First-principles data

Calculations on Al2MoRu3 in Cmmm, no. 65 with PET-OMat-S (machine-learned potential) yield a mean atomic volume of 14.1 Å³/atom.

Calculations on IrPt3Si8 in Pm-3m, no. 221 with MACE-MPA-0 (machine-learned potential) yield a mean atomic volume of 16.2 Å³/atom.

Calculations on Ca2Mg3Pd2 in C2/m, no. 12 with PBEsol yield a mean atomic volume of 22.3 Å³/atom.

Calculations on LuCuSe2 in R-3m with PET-MAD-S 1.6 (machine-learned potential) yield a mean atomic volume of 27.3 Å³/atom.